PET-OMat-S (machine-learned potential) gives MnCoNi2B4 in Pm a formation energy per atom of -0.3 eV atom⁻¹.
SevenNet-0 (machine-learned potential) predicts that LaV2O6 in C2/m (remark: doubtful: it relaxed to a cell whose proportions differ from the given one's by over 8%) has a bulk modulus K of 86 GPa.
PBEsol+DMFT predicts that CrSCl in Pmmn has a highest long-lived on-site d-electron moment in the paramagnetic (PM) phase of 3.120 μ_B and a maximum instantaneous local moment of a d shell of 3.318 μ_B.
r2SCAN meta-GGA gives TlYbF3 in Pm-3m a ρ of 8.745 g/cc, an average nearest-neighbour interatomic distance of 2.357 Å, a lattice parameter a of 4.353 Å and an avg. NN distance at the Tl site (12 neighbors) of 3.078 Å.